Calculated properties

With HSE06 on r²SCAN geometries, we obtain for an In atom (neighbours O at 2.10, 2.12, 2.16, 2.18 and 2.22 Å; nearest metal In at 3.07 Å; 2.37 Å from the defect) at an O vacancy with one H 3.6 Å away (charge 0; as H on metal; the missing O was bonded to 4 In; the metals nearest to the vacant site are In at 2.0 Å, In at 2.2 Å, In at 2.4 Å, In at 2.5 Å and In at 3.5 Å) in amorphous InZnO_x (In/Zn = 5/1) (remark: a learned potential made the glass; it may ionize in a larger cell; this form is never the stable one in HSE06) a local s spin magnetization inside the PAW sphere of 0.005 electrons, a p spin population ρp inside the atom's PAW sphere of 0.001 electrons and a spin-up minus spin-down d occupation in the atom's PAW sphere of 0.001 electrons.

With DD-PBE0 on HSE06 geometries, we obtain for O-site C adjacent to Hf-site Si in HfO2 in #29 (charge -1, spin 1/2, on the O site with 4 Hf at a mean 2.18 Å, about C1 symmetry, nucleus: O with 1 Si at 1.69 Å and 2 Hf at 2.07 to 2.24 Å, 2.64 Å from the atom with the most spin) (remark: this charge is never the stable one; the electron may be partly the host's own) an a_iso(¹⁷O) of -12.3 MHz, an axial component of the ¹⁷O hyperfine tensor, (A∥ − A_iso)/2 of -4.94 MHz, a ¹⁷O quadrupole coupling constant of 3.41 MHz and a spin density integrated over the atom's Voronoi cell of 0.031 electrons.

With r²SCAN+rVV10, we obtain for the removal of one surface atom as Si(g) on uncovered 4H-SiC(11-20) (surface unit cell of 1.07 nm²) (remark: not checked against measurements; an upper bound) an energy cost of removal at the easiest site found, with any ligands abstracted from the surface of 7.31 eV.

Calculations on the reaction 1/2 O2(g) → O(surface) on initially bare Pd(111), after adsorbing 22.9 O per nm² (0.79 nm² cell) with r²SCAN+rVV10 (remark: this method missed its lab check; a rebuilt layer, which a real surface needn't reach; its electronic state is in doubt; r2SCAN+rVV10's magnetism here may be an artefact) yield a mean differential reaction energy over the range from zero to this coverage of -0.83 eV and an interval-averaged reaction energy (coverage from 15.3/nm² to the current coverage) of -0.64 eV.

Calculations on Sn at the [1-10]-tilt Σ11 (113) symmetric grain boundary in fcc Rh (solute in place of Rh, solute density per area 2.78 nm⁻²) with PBEsol + Landauer transport (remark: the same calculation in r2SCAN missed its lab check on pure metals' clean boundaries; may not be converged) yield a ΔγGB (specific resistance change from the clean GB) of 0.203 fΩ m², an areal resistance of 0.404 fΩ m², a mean electron reflection probability of 48.6 % and a conductance per area from the Landauer formula of 1.204 ×10¹⁵ S/m².

Calculations on Al-site Ca adjacent to Al-site Y in AlN (charge +1, spin 1, about Cs symmetry, nucleus: Al with 4 N at 1.86 to 1.90 Å, 1.9 Å from the atom with the most spin, mean of 2 alike) with HSE06 (remark: the isotropic part lacks core polarization) yield an isotropic ²⁷Al HFCC of -13.6 MHz and a ²⁷Al dipolar hyperfine coupling b (A∥ = a_iso + 2b) of 0.46 MHz.

With HSE06, we obtain for Si-site Ge adjacent to a Si-on-N antisite defect in beta-Si3N4 (charge +2, spin 1/2, on the N site with 3 Si at a mean 1.74 Å, about Cs symmetry, nucleus: Si with 3 N at 1.72 to 1.75 Å, 2.5 Å from the atom with the most spin, mean of 2 alike) (remark: the isotropic part lacks core polarization) a ²⁹Si principal hyperfine coupling constant (smallest in magnitude) of -192 MHz, an intermediate-magnitude principal value of the ²⁹Si hyperfine tensor of -194 MHz and a silicon-29 hyperfine interaction along the principal axis of strongest coupling of -256 MHz.

Calculations on adsorbed Si2Cl6 on the silicon-terminated (10-12) surface of TaSi2 already bearing 6.5 CH3 per square nanometer (1.53 nm² surface supercell) with RPBE//rev-vdW-DF2 (remark: the same calculation in rev-vdW-DF2 missed its lab check on clean surfaces; the surface itself rearranges) yield a binding energy to the surface (negative if bound) of 0.41 eV and a change in E_ads with respect to the pristine surface (positive = less strongly bound) of -0.01 eV.

Calculations on an O vacancy near the interface of SiO2 on Si(001) (1.3 Å into the amorphous SiO2 from interface 1, total charge 0, reaction: Si-Si + HF → Si-F + H-Si) with HISS (remark: one path at one site in one model; not checked against measurements) yield an EIS relative to neutral site + HF(g) of 0.10 eV, a saddle-point energy relative to the neutral site and HF at infinite separation of 1.72 eV and an EFS relative to neutral site + HF(g) of -1.48 eV.

Calculations on wurtzite Zn0.67Mg0.33O with 8.33% of the anions replaced by S (σ = 0, Zn32Mg16O44S4 SQS (one configuration), homogeneous P reversal, wurtzite → h-BN-like → inverted wurtzite) with r²SCAN+rVV10 (remark: not checked against measurements) yield a barrier height for polarization switching of 95.1 meV per formula unit, an end-point energy difference of the switching path (final minus initial) at fixed dopant arrangement of 7.1 meV per formula unit and a spontaneous polarization Ps (half the switched charge along c) of 80.1 μC/cm².

With optB88-vdW//rev-vdW-DF2, we obtain for the surface step Si2H6* + Cl* → SiH3SiH2* + HCl* on the Ni/Si-terminated NiSi(111) surface at a preadsorbed Cl coverage of 6.9 nm⁻² (1.16 nm² surface supercell) (remark: not checked against measurements; the layer rearranges into a higher form than its reference, and a lower one may exist) a reaction energy for separately adsorbed reactants and products of 0.22 eV.

Calculations on the O atom (of those within 4 Å) whose 1s level changes most at an O vacancy (charge +2) in amorphous Ga-Zn oxide (Ga:Zn = 1:2) with r2SCAN (remark: such values missed their lab check; a learned potential made the glass; most sites include a lasting rearrangement of the glass) yield a site-averaged magnitude of C_Q for ¹⁷O coordinated to 1 Ga and 2 Zn (6 sites) of 4.99 MHz and a site-averaged magnitude of C_Q for ¹⁷O coordinated to 1 Ga and 3 Zn (10 sites) of 3.14 MHz.

Calculations on a Zn atom (bonded to 4 O at 1.92 to 2.15 Å) in amorphous GaZnO_x (Ga/Zn = 1/1) (no defects, quench #3) with LAK on r²SCAN geometries (remark: such values missed their lab check; a learned potential made the glass) yield a ⁶⁷Zn quadrupole coupling constant (C_Q) of -24.0 MHz.

With BEEF-vdW on rev-vdW-DF2 geometries, we obtain for an ordered monolayer of the phosphonic acid C11H23O3P (R-PO(OH)2 → RPO3H* + ½ H2, R = undec-10-enyl) on pristine (111) facet of Al (grafting density 4.15 molecules/nm², 2 per simulation cell) (remark: not checked against measurements) a substrate work function before coating of 4.27 eV.

Calculations on the reaction O-H* + Ta(NMe2)5 → O-Ta(NMe2)4* + HNMe2 (first ligand exchange) on amorphous SiO2 with 4.1 OH per nm² (1.45 nm² cell) with HSE06-D3(BJ)//r²SCAN+rVV10 (remark: r2SCAN+rVV10 missed its lab check on barriers; a barrierless path may exist; a lower path may exist; one patch of a glass that a learned potential made) yield an activation energy from the adsorbed state of 0.03 eV, an ETS relative to the separated reactants of -1.26 eV, a ΔE‡_rev (adsorbed products → TS) of 0.61 eV and an overall barrier height including desorption, max(Ej − Ei) over all states i and later states j of 0.21 eV.

With B3LYP-D4/C-PCM, we obtain for the third transition state in the aqueous cleavage of the Si-O bond of Si(OH)3-OH by acid hydrolysis with H3O⁺ (6 further explicit waters, etchant at 1 mol/L, associative path; at this point: Si-O breaks) a d(Si–O) for the bond to the leaving group of 2.346 angstrom and an imaginary frequency (absolute value) of 144 cm^-1.